DFT results

substitutional N at the O site in amorphous In2O3, at an O site originally bonded to In at 2.06 Å, In at 2.13 Å, In at 2.21 Å, In at 2.44 Å, Fermi level at the conduction band minimum, against ½N2 and ½O2 by HSE06 (relaxed in HSE06) (remark: a learned potential made the glass; not checked against measurements, and a related check on crystals missed; one site in one model) => defect formation energy, q = +1 4.93 eV, defect formation energy, q = 0 4.90 eV, defect formation energy, q = -1 4.23 eV
a single Cu adatom on Co(0001) with Ge in a quarter of its top layer by RPBE (remark: the added element's arrangement is assumed) => d(ad–Co), shortest, most stable site 2.45 Å, adatom height at the lowest-energy site, relative to the outermost atom of the clean surface 1.68 Å, Bader charge at the most stable site 0.02 e, magnitude of the adatom's Hirshfeld magnetic moment (spin only) at the lowest-energy site 0.10 Bohr magnetons
lanthanum-doped wurtzite AlN (33.3% of cation sites), (0001) film at -3% biaxial strain, one quasi-random Al32La16N48 cell by r2SCAN (remark: not checked against measurements) => κ⊥ (static, perpendicular to c, fixed strain) 15.54, static relative permittivity εr along c at constant strain 18.59
Cl at the coincidence-type interphase boundary between (111)-oriented Cu and (0001)-oriented, Ta-terminated trigonal Ta2N, substituting for Cu 0.6 Å from the interface plane, one solute atom per 0.72 nm², matched at 13:9 surface cells, rotated by 13.9°, Ta2N strained by -1.2% and -1.2% by r2SCAN (remark: not checked against measurements; an idealized interface, with no sites tried inside the Ta2N) => segregation energy ΔE_seg from a bulk Cu substitutional site (negative if bound) -0.34 eV
isolated Co⁰–Ag⁰ atom pair, lowest electronic state found, spin-unrestricted by scalar-relativistic Hartree-Fock (remark: unlike r2SCAN's) => net number of unpaired spins at a separation of 1.8 Å 4, net number of unpaired spins at a separation of 2 Å 4, net number of unpaired spins at a separation of 2.2 Å 4
breaking of the H–I bond of surface-bound HI, giving H* and I*, on Mo(110) predosed to 6.2 I per nm², 1.12 nm² cell by rev-vdW-DF2 (remark: this method missed its lab check on clean surfaces' barriers; the clean surface's value is doubtful) => change in apparent activation energy relative to the clean surface, both measured from the gas phase 0.70 eV
gas-phase dissociation GaCl2(dmp) → GaCl(dmp) + Cl, dmp: 3-dimethylaminopropyl by r²SCAN-D4//ωB97X-D3(BJ) (remark: not checked against measurements) => bond dissociation energy at 0 K 4.61 eV
Cu in Fm-3m, adsorbed atomic N on the (111) surface, unreconstructed, with the A step (close-packed, with a square microfacet), on the vicinal (557) surface with terraces 12.4 Å wide, one N per 7.6 Å of step, with N at the step, bonded to 2 Cu of the step's edge and 2 Cu of the step's foot by RPBE on rescaled PBEsol geometries (remark: not checked against measurements) => E − E(most stable terrace site) -0.51 eV
vacuum-separated HfO2 (011) slab containing 8 cation planes and constructed from the non-centrosymmetric orthorhombic structure (space group Pca2_1), polar axis c, with 3 HCl taken up on each face per 37 Å² cell by r²SCAN+rVV10 (remark: not checked against measurements; it may have no barrier to the lower form; sensitive to the arrangement of H; only metastable; the k-mesh can miss a band edge) => ionization energy at the positive polar face 6.91 eV, ionization potential of the negatively polarized surface 7.49 eV, P+ surface electron affinity 3.69 eV, χ (P⁻ surface) 4.27 eV, computed electronic band gap (counting any surface states) 3.22 eV
amorphous InGaZnO4 of low density (4.75 g/cm³), Zn atom (bonded to 4 O at 1.91 to 2.07 Å), defect-free, quenched sample 1 by LAK on r²SCAN geometries (remark: such values missed their lab check; a learned potential made the glass) => ⁶⁷Zn quadrupolar coupling constant C_Q -12.0 MHz
the gas-phase dissociation SiH3(OMe) → SiH3 + OCH3 by PBE0-D3(BJ)//ωB97X-D3(BJ) (remark: not checked against measurements) => bond dissociation energy at 0 K 4.40 eV
bilayer of PtSSe (S-Pt-Se from the bottom) on H-MoTe2 in AbA CbA stacking, sites lettered from the bottom, anions in capitals, strained to a common lattice by rev-vdW-DF2 with spin-orbit coupling (remark: not checked against measurements) => VBM energy at 0.20 of the way from Γ to K, with the vacuum level above the slab set to zero -4.765 eV, fraction of the VBM probability density in layer 1 from the bottom 67 %, fraction of the VBM probability density in layer 2 from the bottom 33 %, E_CBM at wave vector 0.77 × ΓK w.r.t. the vacuum above the top surface -4.366 eV, CBM weight on layer 1 from the bottom 12 %, CBM weight on layer 2 from the bottom 88 %
decomposition of chemisorbed or physisorbed RhCl3 to surface-bound RhCl2 and Cl on Al/Rh-terminated RhAl(110) by harmonic transition-state theory on RPBE//rev-vdW-DF2 (remark: it probably has a faster way to split) => log10(kf/s⁻¹) at 200 °C 12.1, log10(kf/s⁻¹) at 300 °C 12.2, log10(kf/s⁻¹) at 400 °C 12.2, log10 of the reverse rate constant in s⁻¹ at 300 °C, per site at unit coverages 4.0, log10 of the reactive sticking coefficient at 300 °C 0.0
NiAl(110) slab, initially bare, with Br surface coverage of 1.1 atoms per square nanometre, reaction Br(g) → Br(surface), 0.92 nm² cell by rev-vdW-DF2//r²SCAN+rVV10 (remark: r2SCAN+rVV10 missed its lab check) => mean differential reaction energy over the range from zero to this coverage -2.92 eV
gas-phase bond fission of CoHF2 yielding CoHF + F by r²SCAN-D4//ωB97X-D3(BJ) (remark: not checked against measurements) => bond dissociation energy at 0 K 4.20 eV
m-zirconium(IV) oxide, Cl-on-O substitution, charge 0, spin 1/2, on the O site with 3 Zr at a mean 2.09 Å, about C1 symmetry, nucleus: Zr with 7 O at 2.06 to 2.30 Å, 3.3 Å from the atom with the most spin by HSE06 => spin density integrated over the atom's Voronoi cell 0.021 electrons, PAW-sphere s spin population of the atom 0.001 electrons, d-projected spin magnetization within the atom's PAW sphere 0.014 electrons
hexagonal gallium mononitride, vacancy–H complex (V_Ga–H_i), net spin 1 μB at charge -1 and 0 μB at charge -2 by r2SCAN (remark: such energies were too low in their lab check) => vertical photoluminescence energy for electron capture at charge -1 0.60 eV, vertical optical ionization energy, electron to the conduction band, initial charge state -2 1.44 eV, vertical photoluminescence energy for hole capture at charge -2 0.93 eV, vertical absorption energy for exciting a valence band electron to the defect at charge -1 1.77 eV
ScAu in Pm-3m, cubic, r2SCAN structure by PBEsol + Boltzmann transport with a constant mean free path (remark: the same calculation in r2SCAN missed its lab check; the lattice has imaginary phonons at 295 K in one or more functionals) => ordinary Hall coefficient for ωcτ ≪ 1 at 295 K (RH < 0 for electrons) 0.047 ×10⁻¹⁰ m³/C
solution-phase reaction NH3 + Si(OH)2(GeH3)2 → Si(OH)2(NH2)(GeH3) + GeH4 (solvent: water), undissociated molecules at 1 mol/L in pure water, no explicit solvent by ωB97M-V/SMD//B3LYP-D4 (remark: checked against only a few measurements) => change in Gibbs energy on reaction at 25 °C -64.0 kJ/mol, Eel(products) − Eel(reactants) -58.7 kJ/mol
amorphous In-Si-Zn oxide (In:Si:Zn = 3:1:2) by r2SCAN (remark: a learned potential made the glass; not checked against measurements) => mean bond length between In and O 2.188 Å, mean bond length between Si and O 1.634 Å, mean bond length between Zn and O 2.028 Å, average coordination number of indium 5.58, average coordination number of silicon 4.00, average coordination number of zinc 4.33
zincblende gallium(III) antimonide in F-43m, cubic, Zn-on-Ga substitution, charge -1, no free-carrier scattering by r²SCAN + T-matrix and Boltzmann transport (remark: this method missed its lab check on dopants that give free carriers; the defect's scattering is probably a little low) => threshold defect concentration (10% decrease in lattice thermal conductivity κ_lat, 300 K) 1.2e+20 cm^-3
amorphous 1:1:4 indium-gallium-zinc oxide, O atom (neighbours Ga at 1.86 Å (which has 4 O), Zn at 1.93 Å (4 O), In at 2.28 Å (5 O), In at 2.63 Å (4 O); 2.73 Å from the defect) at an O vacancy (charge 0; the missing O was bonded to 2 In and 2 Zn; nearest metals In at 1.8 Å, In at 2.2 Å, Zn at 2.4 Å, Zn at 3.0 Å and Zn at 3.4 Å), 1 eV broadening, energy scale calibrated to ZnO's measured peak by LAK with a full core hole on r²SCAN geometries (remark: not checked against measurements; a learned potential made the glass; it may ionize in a larger cell) => maximum cross-section σ_max of the 1st of 2 O K-edge absorption peaks 1.15 Mb, O K-edge XAS peak cross-section (peak 2 of 2) 0.37 Mb
reaction Ni(tmeda)Cl2* + Si* → Ni(tmeda)Cl* + SiCl* on Ni/Si-terminated NiSi(111), tmeda: tetramethylethylenediamine by optB88-vdW//rev-vdW-DF2 (remark: this method puts whole depositions too far uphill) => ΔEr (each adsorbed species calculated separately) -1.58 eV
one Ne atom on free-standing monolayer h-BN with a four-atom hole (one N and its three neighbours) whose 6 rim atoms are replaced by O by RPBE-D3(0) on r²SCAN+rVV10 geometries (remark: r2SCAN+rVV10 missed its lab check on the few such cases measured; partly strain, at r2SCAN+rVV10's lattice constant) => ΔETS for permeation (vs. free gas) 0.406 eV, permeation barrier from the physisorbed state 0.438 eV
the gas-phase dissociation MgH(iPr)⁺ → Mg(iPr)⁺ + H by ωB97M-V//ωB97X-D3(BJ) (remark: not checked against measurements) => dissociation energy at 0 K 1.68 eV
amorphous In-Ga-Zn oxide (In:Ga:Zn = 1:1:2), O atom (bonded to 4 In at 2.21 to 2.34 Å), defect-free, quenched sample 6 by LAK on r²SCAN geometries (remark: such values missed their lab check; a learned potential made the glass) => ¹⁷O quadrupolar coupling constant C_Q 4.21 MHz
isolated C⁰–Re⁰ atom pair, lowest electronic state found, spin-unrestricted by scalar-relativistic r²SCAN => net number of unpaired spins at a separation of 0.5 Å 1, net number of unpaired spins at a separation of 0.6 Å 1, net number of unpaired spins at a separation of 0.7 Å 1, net number of unpaired spins at a separation of 0.8 Å 3, net number of unpaired spins at a separation of 1 Å 3, net number of unpaired spins at a separation of 1.1 Å 3
ScCu2 in I4/mmm, tetragonal by PBEsol + Boltzmann transport with electron-phonon scattering (remark: the same calculation in r2SCAN missed its lab check on Hall coefficients for a constant mean free path) => ordinary Hall coefficient R0 at 295 K in a weak field parallel to a (negative for electron-like carriers) -2.12 ×10⁻¹⁰ m³/C, weak-field ordinary Hall constant at 295 K for a c-axis field (positive if hole-like) 1.50 ×10⁻¹⁰ m³/C, direction-averaged ordinary low-field Hall coefficient RH at 295 K (negative for electrons) -0.908 ×10⁻¹⁰ m³/C, phonon-limited Hall mobility at 295 K from direction-averaged transport coefficients 7.7 cm²/(V s)
gas-phase dissociative electron attachment e⁻ + Hf(NH2)2(NMe2)2 → Hf(NH2)2(NMe2)⁻ + NMe2 by B2GP-PLYP-D3(BJ)//ωB97X-D3(BJ) (remark: not checked against measurements) => reaction threshold energy from thermochemistry at 0 K 3.84 eV
the gas-phase dissociative ionization e⁻ + SiF(NH2)3 → SiF(NH2)2⁺ + NH2 + 2 e⁻ by ωB97M-V//ωB97X-D3(BJ) (remark: not checked against measurements) => reaction threshold energy from thermochemistry at 0 K 11.18 eV
tetragonal (P42/nmc) ZrO2 with Y on 6.25% of the cation sites, Ga on 6.25% of the cation sites and compensating vacancies on 3.12% of the O sites, stress-free, one quasi-random Zr28Y2Ga2O62 cell by PBEsol (remark: not checked against measurements) => shortest lattice parameter of the pseudocubic cell 5.076 Å, intermediate-length cell edge in the pseudocubic setting 5.113 Å, longest cell edge in the pseudocubic setting 5.115 Å
tetragonal (P42/nmc) Hf0.5Zr0.5O2 with S on 6.25% of the anion sites, stress-free, one quasi-random Hf16Zr16O60S4 cell by HSE06 (remark: not checked against measurements; the tetragonal cell is distorted, and is tetragonal only on average) => shortest lattice parameter of the pseudocubic cell 5.150 Å, intermediate-length cell edge in the pseudocubic setting 5.175 Å, longest cell edge in the pseudocubic setting 5.313 Å